{"formula": "reduced-density amorphous InGaZnO4 (ρ = 5.53 g cm⁻³)", "case": "O atom (bonded to 1 In, 1 Ga and 1 Zn; 3.72 Å from the defect) at an O vacancy holding one H (charge +1; as H on metal; the missing O was bonded to 2 In and 1 Zn; nearest metals In at 1.9 Å, In at 2.0 Å, In at 3.2 Å, Zn at 3.4 Å and In at 3.4 Å)", "xc": "HSE06 on r2SCAN geometries", "remark": "such values missed their lab check; a learned potential made the glass; includes a lasting rearrangement of the glass", "¹⁷O C_Q [MHz]": 3.56}
{"formula": "clean Si(001)-2×1", "case": "band of the Si-H stretch of SiH bonded to two Cl and Si (one mode per cell) at the reacting site after the step SiH2Cl2(g) → SiHCl2* + H* (at the two atoms of one dimer (bare Si and bare Si)), 2.4 nm² cell", "xc": "rev-vdW-DF2", "remark": "the product may have lower forms", "average interatomic distance in the bonds that stretch [Å]": 1.495}
{"formula": "AbA-BcB-CaC-AbA-BcB-CaC stacked 6-layer MoS2", "case": "bottom-up stacking notation, uppercase anions", "xc": "DFT-LDA", "remark": "not checked against measurements", "lattice constant (fixed at the monolayer value) [Å]": 3.120, "electrostatic potential difference (vacuum above minus vacuum below) [mV]": -418.4, "out-of-plane dipole moment per unit area P_2D (positive upward) [pC/m]": -3.705}
{"formula": "clean Mo(110) surface", "case": "band of the in-plane vibration of H bonded to three Mo (the lower in wavenumber of 2 such; one mode per cell) at the reacting site before the step F* + H* → HF (earlier: HF dissociates at a bond to H), simulation cell of 1.1 nm²", "xc": "r2SCAN+rVV10", "remark": "such values missed their lab check in r2SCAN+rVV10", "band position (harmonic approximation) [cm-1]": 794, "harmonic freq. (deuterated, H → D) [cm-1]": 562}
{"formula": "Si-terminated hexagonal MoSi2(10-11) with adsorbed SiH2I2", "xc": "optB88-vdW//rev-vdW-DF2", "remark": "the same calculation in rev-vdW-DF2 missed its lab check on binding energies", "Gibbs adsorption energy within the harmonic approximation at 200 °C and 10 Pa [eV]": 0.55, "Gibbs adsorption energy within the harmonic approximation at 300 °C and 10 Pa [eV]": 0.81, "Gibbs adsorption energy within the harmonic approximation at 400 °C and 10 Pa [eV]": 1.06}
{"formula": "reaction Ru(cymene)(chd)* → Ru(cyclo[C(CH(CH2)(CH3))CHCHC(CH3)CHCH])(chd)* + H* on Ru(10-15)", "case": "chd: 1,3-cyclohexadiene, cymene: p-cymene", "xc": "harmonic transition-state theory on optB88-vdW//rev-vdW-DF2", "remark": "the same calculation in rev-vdW-DF2 missed its lab check on barriers", "log10(kf/s⁻¹) at 200 °C": 5.3, "log10(kf/s⁻¹) at 300 °C": 6.5, "log10(kf/s⁻¹) at 400 °C": 7.4, "300 °C reverse rate constant per site at unit coverages, log10(k/s⁻¹)": 7.4, "log10 of the fraction of gas-phase collisions with the surface that lead to reaction at 300 °C": 0.0}
{"formula": "HexSH adsorbed on α-cristobalite SiO2(101) with 4.9 single silanols per nm²", "case": "0.61 intact molecules per nm²", "xc": "r2SCAN+rVV10", "Q_Bader(adsorbate), net [e]": 0.06, "adsorption-induced vacuum level shift [eV]": -0.06}
{"formula": "amorphous oxide with a metal composition of In:Ga:Zn = 1:1:2", "case": "Zn atom (bonded to 4 O; 3.29 Å from the defect) at interstitial H (charge +1; as a hydroxyl; nearest metals Ga at 2.4 Å, Zn at 2.6 Å, Zn at 2.8 Å, Ga at 2.8 Å and In at 3.0 Å)", "xc": "r2SCAN meta-GGA", "remark": "such values missed their lab check; a learned potential made the glass", "QCC C_Q for Zn-67 [MHz]": 25.9, "asymmetry ηQ of the quadrupole coupling tensor": 0.83}
{"formula": "Al3V", "sg": "No. 139", "case": "vanadium-on-aluminum antisite defect, Wyckoff position 2b (Al), D0_22 phase", "xc": "r2SCAN + dilute-defect thermodynamics", "remark": "not checked against measurements; it's magnetic in only some functionals", "effective defect formation energy in the stoichiometric compound at low temperature [eV]": 1.37}
{"formula": "CH3C(O)OOH + SiF3(SnH3) reaction yielding CH3COOH + SiF3(OSnH3) in water", "case": "1 M in pure H2O, no dissociation, no explicit solvent waters", "xc": "ωB97M-V/SMD//B3LYP-D4", "remark": "checked against only a few measurements", "reaction free energy at 25 °C [kJ/mol]": -476.0, "ΔrE (electronic) [kJ/mol]": -482.2}
{"formula": "Pca2₁ Hf0.5Zr0.5O2", "case": "film orientation (001), biaxial strain +2%, one Hf16Zr16O64 SQS, switching path: uniform, polar ↔ spacer layer swap", "xc": "r2SCAN+rVV10", "average relative displacement of anions and cations on polarization reversal [Å]": 0.528, "average effective charge carried by an anion during switching [e]": -1.87}
{"formula": "a-Al2O3 (7.2 OH/nm²)", "case": "reaction O-H* + AlMe3 → O-AlMe2* + CH4 (AlMe3 = trimethylaluminium) at a full inhibitor layer of (dimethylamino)trimethylsilane (bound by SiMe3(NMe2) + H* → SiC3H9* + C2H7N; 2.7 per nm²), supercell area of 1.11 nm²", "xc": "ωB97M-V//r2SCAN+rVV10", "remark": "not checked against measurements; one patch of a glass that a learned potential made; the slab has a lower form", "transition-state energy relative to the separated reactants [eV]": -0.28, "activation energy Ea referenced to the adsorbed state [eV]": 0.76, "ΔETS, inhibited minus uninhibited surface, each at its best site [eV]": 1.06, "ΔE, separated reactants → adsorbed products [eV]": -2.53, "reaction energy to the fully separated products, referenced to the separated reactants [eV]": -2.33}
{"formula": "a-HfO2 (6.7 OH/nm²)", "case": "reaction Ru(dmbd)(CO)3 → Ru(dmbd)(CO)2* + CO (Ru(dmbd)(CO)3 = tricarbonyl(2,3-dimethylbutadiene)ruthenium), supercell area of 1.19 nm²", "xc": "r2SCAN+rVV10", "remark": "this method missed its lab check on barriers; one patch of a glass that a learned potential made; other bonds change too; the saddle may be that of another motion", "activation energy Ea referenced to the adsorbed state [eV]": 1.81, "transition-state energy relative to the separated reactants [eV]": 0.72}
{"formula": "P_Si at the (110) twin boundary of MnP-type NiSi", "case": "one Si atom replaced by solute per 0.68 nm² of GB, 3.3 Å from the boundary plane", "xc": "r2SCAN meta-GGA", "remark": "not checked against measurements", "segregation energy from substitutional solution in the NiSi bulk (negative when the solute is bound) [eV]": 0.04}
{"formula": "β-ZrF4 (100) surface", "case": "ligand transfer F* + HI → I* + HF, which hands I to a top Zr atom (originally bonded to 6 F), cell area 1.54 nm²", "xc": "HSE06-D3(BJ)//r2SCAN+rVV10", "remark": "r2SCAN+rVV10 missed its lab check on barriers; a lower path may exist", "activation energy Ea, referenced to the adsorbed state [eV]": 0.72, "transition-state energy relative to the separated reactants [eV]": 0.14, "ETS − E_products(ads) [eV]": 0.30, "max_(i<j) (Ej − Ei) along the reaction path, including desorption [eV]": 0.81}
{"formula": "amorphous oxide with a metal composition of In:Ga:Zn = 4:1:1", "case": "In atom (neighbours O at 2.08, 2.08, 2.10, 2.12 and 2.19 Å; nearest metal Ga at 3.01 Å; 2.25 Å from the defect) at an O vacancy (charge +2; the missing O was bonded to 3 In and 1 Zn; nearest metals In at 2.3 Å, In at 2.4 Å, In at 2.4 Å, Zn at 2.7 Å and Ga at 3.6 Å)", "xc": "LAK on r2SCAN geometries", "remark": "such values missed their lab check, which had only other elements; a learned potential made the glass; includes a lasting rearrangement of the glass", "¹¹⁵In nuclear quadrupole coupling constant (C_Q) [MHz]": 225, "asymmetry ηQ of the quadrupole coupling tensor": 0.53}
{"formula": "SiH2Br* dissociation into SiHBr* and H* on the Si-terminated C49-TiSi2(021) surface (a < c < b)", "xc": "RPBE//rev-vdW-DF2", "remark": "the barrier may be too low, as DFT didn't follow the whole path", "forward barrier Ea,fwd, referenced to the adsorbed reactant [eV]": 0.56}
{"formula": "an isolated pair of neutral C and Cl atoms", "case": "lowest electronic state found, relative to the separate atoms", "xc": "scalar-relativistic CCSD(T)", "remark": "not checked against measurements", "pair potential V(r) at r = 0.1 Å [eV]": 7738.1, "pair potential V(r) at r = 0.125 Å [eV]": 5445.9, "pair potential V(r) at r = 0.15 Å [eV]": 4038.9, "pair potential V(r) at r = 0.2 Å [eV]": 2450.6, "pair potential V(r) at r = 0.25 Å [eV]": 1586.7, "pair potential V(r) at r = 0.3 Å [eV]": 1063.3}
{"formula": "gaseous GaCl2(PH3)", "case": "name: dichloro(phosphine)gallium", "xc": "binary-encounter-Bethe (BEB) theory on Hartree-Fock orbitals with an ωB97M-V threshold", "remark": "not checked against measurements", "total ionization cross section at an incident electron energy of 70 eV [Å²]": 13.8, "total ionization cross section at an incident electron energy of 100 eV [Å²]": 13.2, "total ionization cross section at an incident electron energy of 200 eV [Å²]": 10.2, "total ionization cross section at an incident electron energy of 500 eV [Å²]": 6.01, "total ionization cross section at an incident electron energy of 1000 eV [Å²]": 3.68}
{"formula": "an O vacancy near the interface of amorphous Al2O3 on amorphous InGa3Zn2O8", "case": "6.7 Å into the amorphous InGa3Zn2O8 from interface 2, total charge +1, reaction: H in the O vacancy → the vacancy + H on a nearby anion", "xc": "r2SCAN + transition-state theory with a kT/h prefactor", "remark": "one path at one site in one model; an end point may not be fully relaxed; more than one step, with one saddle converged; not checked against measurements", "lg(kf/s⁻¹), ZPE-corrected, at 125 °C": -2.2, "lg(kf/s⁻¹), ZPE-corrected, at 400 °C": 4.2}
{"formula": "Zr5Sn3P", "sg": "P63/mcm", "case": "r2SCAN structure", "xc": "HSE06 + Boltzmann transport with a constant mean free path", "remark": "the same calculation in r2SCAN missed its lab check", "nH(295 K) from the magnitude of the mean Hall coefficient [×10²² cm⁻³]": 1.06, "295 K Hall mobility per nm of MFP [cm²/Vs]": 2.38}
{"formula": "ZrO2:La (Pca2₁, La on 6.25% of cation sites, 1.56% of O sites vacant for charge balance), dopants filling adjacent (010) cation planes in turn", "case": "uniform P → −P switching, polar ↔ spacer layer conversion, unstressed Zr30La2O63 cell", "xc": "r2SCAN+rVV10", "average volume per cation in the transition-state structure [Å^3]": 34.57, "theoretical band gap (at the transition state) [eV]": 3.9}
{"formula": "aqueous cleavage of the Si-O bond of Si(OPO(OH)2)(OSiH3)2-OSiH3 (a cluster model of SiO2) by OH⁻", "case": "3 added explicit waters, c(etchant) = 1 mol/L, along the associative path", "xc": "PBE0-D3(BJ)/SMD//B3LYP-D4", "remark": "this method missed its lab check; the change with temperature is unreliable", "log10 of the reaction rate per bond in 1/s from the Eyring equation at 80 °C with 1 M etchant": 6.1}
{"formula": "an isolated pair of neutral Be and Cr atoms", "case": "lowest electronic state found, relative to the separate atoms", "xc": "scalar-relativistic CCSD(T)", "remark": "not checked against measurements", "pair potential V(r) at r = 0.3 Å [eV]": 896.6, "pair potential V(r) at r = 0.35 Å [eV]": 613.1, "pair potential V(r) at r = 0.4 Å [eV]": 436.2, "pair potential V(r) at r = 0.45 Å [eV]": 321.3, "pair potential V(r) at r = 0.5 Å [eV]": 243.1, "pair potential V(r) at r = 0.6 Å [eV]": 144.0}